DFT results

With r²SCAN+rVV10, we obtain for MgZnTe2 [Pmn21] an energy of formation of -0.77 eV/atom.